{"compound": "In2Sn3F8", "space_group": "C2/c", "method": "r2SCAN+rVV10 shifted to the HSE06 gap", "index of refraction along b at a wavelength of 589 nm": 1.86, "index of refraction at 26° to the a-axis for a wavelength of 589 nm": 1.92, "refractive index (589 nm, 12° from c)": 2.05}
{"compound": "C42H22N8O2", "space_group": "C2", "method": "r2SCAN+rVV10 shifted to the HSE06 gap", "index of refraction along b at a wavelength of 589 nm": 1.63, "refractive index n for 589 nm light polarised nearly normal to the b–c plane": 2.00, "refractive index (589 nm, 5° from c)": 2.20}
{"compound": "Rb3In(OH)6", "space_group": "R-3c", "method": "r2SCAN shifted to the HSE06 gap", "ordinary index n_o at 589 nm (E ⊥ c)": 1.58, "RI at 589 nm (along c)": 1.59}
{"compound": "BiUSe4", "space_group": "C2/m", "method": "r2SCAN+rVV10 shifted to the HSE06 gap", "refractive index n for 589 nm light polarised nearly normal to the b–c plane": 3.13, "refractive index (589 nm, 9° from c)": 3.86, "index of refraction at 589 nm for light polarized almost perpendicular to the ac-plane": 3.95}
{"compound": "Ca10Si3O12(SO4)3F2", "space_group": "P-6", "method": "r2SCAN shifted to the HSE06 gap", "ordinary index n_o at 589 nm (E ⊥ c)": 1.67, "RI at 589 nm (along c)": 1.68}
{"compound": "RbEuI3", "space_group": "Cmcm", "method": "r2SCAN+rVV10 shifted to the HSE06 gap", "refractive index n along [100] at λ = 589 nm": 1.87, "index of refraction along b at a wavelength of 589 nm": 1.83, "RI at 589 nm (along c)": 1.85}
{"compound": "MgZnSe2", "space_group": "Pnma", "method": "r2SCAN+rVV10 shifted to the HSE06 gap", "refractive index n along [100] at λ = 589 nm": 2.27, "index of refraction along b at a wavelength of 589 nm": 2.25, "RI at 589 nm (along c)": 2.18}
{"compound": "C18H14Cl4CuN4O10", "space_group": "P-1", "method": "r2SCAN+rVV10 shifted to the HSE06 gap", "index of refraction at 48° to the a-axis for a wavelength of 589 nm": 1.73, "refractive index (589 nm, 20° from c)": 1.99, "refractive index at 589 nm in a direction 44° from the b axis": 2.54}
{"compound": "ZrNb(PO4)3", "space_group": "R3c", "method": "r2SCAN shifted to the HSE06 gap", "ordinary index n_o at 589 nm (E ⊥ c)": 1.77, "RI at 589 nm (along c)": 1.76}
{"compound": "PbBe2(BO3)2", "space_group": "P-1", "method": "r2SCAN shifted to the HSE06 gap + spin-orbit coupling", "refractive index (589 nm, 46° from c)": 1.85, "refractive index at 589 nm in a direction 52° from the b axis": 1.88, "index of refraction at 39° to the a-axis for a wavelength of 589 nm": 1.90}
{"compound": "C16H26Cu2N4O12", "space_group": "P-1", "method": "r2SCAN+rVV10 shifted to the HSE06 gap", "refractive index at 589 nm in a direction 25° from the b axis": 1.54, "index of refraction at 42° to the a-axis for a wavelength of 589 nm": 1.68, "refractive index (589 nm, 25° from c)": 1.78}
{"compound": "NaGdP4O12", "space_group": "P2_1/c", "method": "r2SCAN shifted to the HSE06 gap", "index of refraction along b at a wavelength of 589 nm": 1.57, "refractive index n along [100] at λ = 589 nm": 1.57, "index of refraction at 589 nm for light polarized perpendicular to the ab-plane": 1.60}
{"compound": "TlErSe2", "space_group": "R-3m", "method": "r2SCAN+rVV10 shifted to the HSE06 gap", "ordinary index n_o at 589 nm (E ⊥ c)": 2.97, "RI at 589 nm (along c)": 3.12}
{"compound": "K2Cr2HAsO10", "space_group": "P3_2", "method": "r2SCAN shifted to the HSE06 gap", "ordinary index n_o at 589 nm (E ⊥ c)": 1.83, "RI at 589 nm (along c)": 1.88}
{"compound": "Ba2U(SH)S4", "space_group": "Cmc2_1", "method": "r2SCAN+rVV10 shifted to the HSE06 gap", "refractive index n along [100] at λ = 589 nm": 2.44, "index of refraction along b at a wavelength of 589 nm": 2.52, "RI at 589 nm (along c)": 2.27}
{"compound": "Bi2CuNbO6", "space_group": "P2_1/c", "method": "r2SCAN shifted to the HSE06 gap + spin-orbit coupling", "refractive index (589 nm, 25° from c)": 2.74, "index of refraction along b at a wavelength of 589 nm": 2.76, "index of refraction at 54° to the a-axis for a wavelength of 589 nm": 2.89}
{"compound": "C16H12BrClO2S", "space_group": "P-1", "method": "r2SCAN+rVV10 shifted to the HSE06 gap", "refractive index (589 nm, 36° from c)": 1.80, "index of refraction at 46° to the a-axis for a wavelength of 589 nm": 1.81, "index of refraction at 45° to the a-axis for a wavelength of 589 nm": 2.00}
{"compound": "Ba3FeRhO6", "space_group": "R-3c", "method": "r2SCAN+U shifted to the HSE06 gap", "ordinary index n_o at 589 nm (E ⊥ c)": 2.18, "RI at 589 nm (along c)": 2.45}
{"compound": "Ho2SiO4Se", "space_group": "Pbcm", "method": "r2SCAN shifted to the HSE06 gap", "refractive index n along [100] at λ = 589 nm": 2.25, "index of refraction along b at a wavelength of 589 nm": 2.25, "RI at 589 nm (along c)": 2.21}
{"compound": "CeMgTcN3", "space_group": "P2_1/m", "method": "r2SCAN shifted to the HSE06 gap", "index of refraction along b at a wavelength of 589 nm": 4.25, "refractive index n for 589 nm light polarised nearly normal to the b–c plane": 3.22, "refractive index (589 nm, 8° from c)": 4.31}
{"compound": "C15H15Br2NO4", "space_group": "P-1", "method": "r2SCAN+rVV10 shifted to the HSE06 gap", "index of refraction at 18° to the a-axis for a wavelength of 589 nm": 1.53, "index of refraction at 589 nm for light polarized almost perpendicular to the ac-plane": 1.86, "refractive index (589 nm, 22° from c)": 1.95}
{"compound": "MgTiPd2Bi2", "space_group": "I-42d", "method": "r2SCAN shifted to the HSE06 gap + spin-orbit coupling", "ordinary index n_o at 589 nm (E ⊥ c)": 4.04, "RI at 589 nm (along c)": 4.05}
{"compound": "KNbCl6 (potassium hexachloroniobate(V))", "space_group": "C2/c", "method": "r2SCAN+rVV10 shifted to the HSE06 gap", "index of refraction at 589 nm for light polarized perpendicular to the ab-plane": 2.17, "index of refraction along b at a wavelength of 589 nm": 2.18, "refractive index n along [100] at λ = 589 nm": 2.21}
{"compound": "CsRb3Ag2P2", "space_group": "Pm", "method": "r2SCAN+rVV10 shifted to the HSE06 gap", "refractive index (589 nm, 34° from c)": 2.56, "index of refraction at 50° to the a-axis for a wavelength of 589 nm": 3.16, "index of refraction along b at a wavelength of 589 nm": 3.47}